Calculated properties

formula & case & theory & remark & r(S-C) [Å] & d(S–La_surf) [Å] & minimum H-to-acceptor distance in H-bonds accepted from oxygen donors [Å] & Δz above the uppermost heavy atom of the adsorbate-free surface [Å] \\
\hline
hydroxyl-covered hexagonal La$_{2}$O$_{3}$(0001) bearing 10.0 OH groups per square nanometer & S atom (in C2H5S; bonded to C, and to La of the surface; accepting 4 H bonds from O) of reacted EtSH (split into C2H5S (on La) and H (on O)), adsorbed at a surface density of 0.83 × 10¹⁴ per cm² & r2SCAN+rVV10 & one of several forms of this termination; the surface is metastable, as it has a lower form; other products may be lower & 1.83 & 3.19 & 2.09 & 1.5 \\